Formula & Space group & System & experimental value & Method & Computed band gap [eV] \\
\hline
wurtzite CuCl & - & - & CuCl (F-43m): band gap = 3.4 eV (direct) & revPBE & 0.59 \\
Al$_{2}$GaYN$_{4}$ & P$\bar{4}$2m, tetragonal & shear strain of +5.4% between the [110] and [001] directions & - & RPBE & 1.95 \\